Calculated properties

Compound  Symmetry  Functional  Result
Fr2NaCdF6  Fm-3m  r2SCAN  net magnetization 0.063 T; spin polarization at E_F -100 %
K2Pu2Br7 (potassium plutonium bromide)  Cmmm, No. 65  r²SCAN+rVV10  net magnetization 0.33 T; spin polarization at E_F 100 %
Cr-Ni-Zn compound CrNi9Zn2  P4/mmm, No. 123  r2SCAN  net magnetization 0.086 T; spin polarization at E_F -67 %
RbBa2CeBr8  P2/m  r²SCAN+U  net magnetization 0.023 T